DFT results

When hole carriers in Rb₂Te₅ (C2/m) is calculated with HSE06 with spin–orbit coupling, the Seebeck coefficient at 300 K and a carrier concentration of 1e+18 cm⁻³ is 380 μV/K, the Seebeck coefficient at 300 K and a carrier concentration of 1e+19 cm⁻³ is 192 μV/K, the Seebeck coefficient at 300 K and a carrier concentration of 1e+20 cm⁻³ is 66 μV/K and the Seebeck coefficient at 300 K and a carrier concentration of 1e+21 cm⁻³ is 54 μV/K.
When negative charge carriers (e⁻) in Ba₂InO₃Cl (P4/nmm) is calculated with r2SCAN with spin–orbit coupling, the Seebeck coefficient at 300 K and a carrier concentration of 1e+18 cm⁻³ is -378 μV/K, the Seebeck coefficient at 300 K and a carrier concentration of 1e+19 cm⁻³ is -190 μV/K and the Seebeck coefficient at 300 K and a carrier concentration of 1e+20 cm⁻³ is -61 μV/K.
When holes in C18H26K2N2O4S4 (P-1) is calculated with r2SCAN with spin–orbit coupling (remark: The holes are so heavy that they may hop rather than move in bands, which the calculation assumes), the Seebeck coefficient at 300 K and a carrier concentration of 1e+18 cm⁻³ is 689 μV/K, the Seebeck coefficient at 300 K and a carrier concentration of 1e+19 cm⁻³ is 491 μV/K, the Seebeck coefficient at 300 K and a carrier concentration of 1e+20 cm⁻³ is 291 μV/K and the Seebeck coefficient at 300 K and a carrier concentration of 1e+21 cm⁻³ is 79 μV/K.
We ran HSE06 hybrid DFT on negative charge carriers (e⁻) in DySBr (Pmmn) and found that its Seebeck coefficient at 300 K and a carrier concentration of 1e+18 cm⁻³ is -519 μV/K, its Seebeck coefficient at 300 K and a carrier concentration of 1e+19 cm⁻³ is -329 μV/K, its Seebeck coefficient at 300 K and a carrier concentration of 1e+20 cm⁻³ is -189 μV/K and its Seebeck coefficient at 300 K and a carrier concentration of 1e+21 cm⁻³ is -92 μV/K.
When electrons in Ag2MgGeS4 (I-4) is calculated with r2SCAN with spin–orbit coupling, the Seebeck coefficient at 300 K and a carrier concentration of 1e+18 cm⁻³ is -306 μV/K, the Seebeck coefficient at 300 K and a carrier concentration of 1e+19 cm⁻³ is -131 μV/K and the Seebeck coefficient at 300 K and a carrier concentration of 1e+20 cm⁻³ is -36 μV/K.
When holes in LuBi3O6 (R-3) is calculated with HSE06 with spin–orbit coupling, the Seebeck coefficient at 300 K and a carrier concentration of 1e+18 cm⁻³ is 648 μV/K, the Seebeck coefficient at 300 K and a carrier concentration of 1e+19 cm⁻³ is 451 μV/K, the Seebeck coefficient at 300 K and a carrier concentration of 1e+20 cm⁻³ is 262 μV/K and the Seebeck coefficient at 300 K and a carrier concentration of 1e+21 cm⁻³ is 93 μV/K.
We ran HSE06 with spin–orbit coupling on negative charge carriers (e⁻) in BaGeO₃ (P2₁2₁2₁) and found that its Seebeck coefficient at 300 K and a carrier concentration of 1e+18 cm⁻³ is -382 μV/K, its Seebeck coefficient at 300 K and a carrier concentration of 1e+19 cm⁻³ is -193 μV/K and its Seebeck coefficient at 300 K and a carrier concentration of 1e+20 cm⁻³ is -58 μV/K.
We ran r2SCAN with spin–orbit coupling on negative charge carriers (e⁻) in MgCd₂Te₃ (Cc) and found that its Seebeck coefficient at 300 K and a carrier concentration of 1e+18 cm⁻³ is -244 μV/K, its Seebeck coefficient at 300 K and a carrier concentration of 1e+19 cm⁻³ is -88 μV/K and its Seebeck coefficient at 300 K and a carrier concentration of 1e+20 cm⁻³ is -24 μV/K.
When hole carriers in Ca₂MgWN₄ (Pmn2₁) is calculated with r2SCAN with spin–orbit coupling, the Seebeck coefficient at 300 K and a carrier concentration of 1e+18 cm⁻³ is 629 μV/K, the Seebeck coefficient at 300 K and a carrier concentration of 1e+19 cm⁻³ is 431 μV/K, the Seebeck coefficient at 300 K and a carrier concentration of 1e+20 cm⁻³ is 238 μV/K and the Seebeck coefficient at 300 K and a carrier concentration of 1e+21 cm⁻³ is 83 μV/K.
When negative charge carriers (e⁻) in NbSiAs (P4/nmm) is calculated with HSE06 with spin–orbit coupling, the Seebeck coefficient at 300 K and a carrier concentration of 1e+18 cm⁻³ is 2 μV/K, the Seebeck coefficient at 300 K and a carrier concentration of 1e+19 cm⁻³ is 2 μV/K, the Seebeck coefficient at 300 K and a carrier concentration of 1e+20 cm⁻³ is -3 μV/K and the Seebeck coefficient at 300 K and a carrier concentration of 1e+21 cm⁻³ is -31 μV/K.
We ran HSE06 with spin–orbit coupling on negative charge carriers (e⁻) in Au₂SbS₂ (C2/m) and found that its Seebeck coefficient at 300 K and a carrier concentration of 1e+18 cm⁻³ is -484 μV/K, its Seebeck coefficient at 300 K and a carrier concentration of 1e+19 cm⁻³ is -286 μV/K and its Seebeck coefficient at 300 K and a carrier concentration of 1e+20 cm⁻³ is -98 μV/K.
When holes in Ba2UO2(PO4)2 (P-1) is calculated with r2SCAN with spin–orbit coupling (remark: The holes are so heavy that they may hop rather than move in bands, which the calculation assumes), the Seebeck coefficient at 300 K and a carrier concentration of 1e+18 cm⁻³ is 712 μV/K, the Seebeck coefficient at 300 K and a carrier concentration of 1e+19 cm⁻³ is 514 μV/K, the Seebeck coefficient at 300 K and a carrier concentration of 1e+20 cm⁻³ is 314 μV/K and the Seebeck coefficient at 300 K and a carrier concentration of 1e+21 cm⁻³ is 104 μV/K.